Computed values

DFT-r2SCAN predicts that the (100) surface of Ca2CdAsSb (Cmc21) (8.8 Å film) has an electron affinity of 2.86 eV. HISS gives the (010) surface of CaAg2GeF8 (Cmmm) (7.6 Å film) an electron affinity of 3.34 eV. TPSS gives the BaMgO5Y2(100) surface (#71) (film 7.5 angstroms in thickness) an electron affinity of 1.33 eV. DFT-HSE06 gives the orthorhombic BaS3V(110) surface (film 5.7 angstroms in thickness) (remark: doubtful) an electron affinity of 3.65 eV. DFT (LDA) gives the Ba2H2S(10-11) surface (#164) (film 10.2 angstroms in thickness) an electron affinity of 1.20 eV. DFT-r2SCAN predicts that a neutral Se vacancy (V_Se) (site 1 of 3) in a sheet of MoSSe3W (36-atom supercell) (remark: doubtful) has an electron affinity of 4.63 eV. N12-SX gives a free-standing 2D crystal of ordered MoS1.5Se0.5 (#26) (4 ML) (remark: doubtful) an electron affinity of 5.31 eV. DFT-r2SCAN gives the Cd3MgSTe3(11-20) surface (#156) (film 6.7 angstroms in thickness) an electron affinity of 3.36 eV. HISS gives the CdHgSe3Zn(010) surface (#8) (film 10.5 angstroms in thickness) an electron affinity of 4.18 eV. N12 gives the (11-20) surface of LaRuSbO6 (P312) (7.9 Å film) an electron affinity of 5.06 eV. DFT (LDA) gives the (110) surface of fergusonite LaNbO4 (C2/c) (14.6 Å film) an electron affinity of 1.60 eV. In experiments on La2O3 (P-3m1), the electron affinity is 1.9 eV. DFT-HSE06 predicts that the A-La2O3(10-11) surface (film 11.8 angstroms in thickness) has an electron affinity of 0.97 eV.